Task: estimate the r2SCAN meta-GGA result for VFe$_{6}$Rh intermetallic (P4/mmm).
Answer: average imaginary part of the interband relative permittivity (800–2500 nm) 36

Task: estimate the r2SCAN meta-GGA result for EuSn intermetallic (Cmcm).
Answer: average imaginary part of the interband relative permittivity (800–2500 nm) 11

Task: estimate the r2SCAN meta-GGA result for magnesium palladium telluride (Mg$_{2}$Pd$_{9}$Te) (P4/mmm).
Answer: average imaginary part of the interband relative permittivity (800–2500 nm) 46

Q: What does r2SCAN meta-GGA give for hafnium zinc oxide (Hf$_{3}$ZnO) (Cmcm)?
A: The average imaginary part of the interband relative permittivity (800–2500 nm) is 23.

Q: What does r2SCAN meta-GGA give for Rh$_{2}$PtSn intermetallic (P4/mmm)?
A: The average imaginary part of the interband relative permittivity (800–2500 nm) is 31.

Q: What does r2SCAN meta-GGA give for FeNiAu$_{2}$ intermetallic (P4mm)?
A: The average imaginary part of the interband relative permittivity (800–2500 nm) is 36.

Q: What does r2SCAN meta-GGA give for Ge$_{2}$Mn$_{3}$SiZr$_{3}$ (P-62m)?
A: The average imaginary part of the interband relative permittivity (800–2500 nm) is 30.

Q: What does r2SCAN meta-GGA give for DyRuB2 (Pnma)?
A: The average imaginary part of the interband relative permittivity (800–2500 nm) is 23.

Q: What does r2SCAN meta-GGA give for Y$_{2}$RuIn$_{3}$ intermetallic (P6$_{3}$/mmc)?
A: The average imaginary part of the interband relative permittivity (800–2500 nm) is 32.

Q: What does r2SCAN meta-GGA give for TaRh$_{2}$Pd intermetallic (P4/mmm)?
A: The average imaginary part of the interband relative permittivity (800–2500 nm) is 29.

Task: estimate the r2SCAN meta-GGA result for MoRhPt$_{2}$ intermetallic (I-4m2).
Answer: average imaginary part of the interband relative permittivity (800–2500 nm) 54

Q: What does r2SCAN meta-GGA give for zirconium silver arsenide (Zr$_{6}$AgAs$_{2}$) (P-62m)?
A: The average imaginary part of the interband relative permittivity (800–2500 nm) is 31.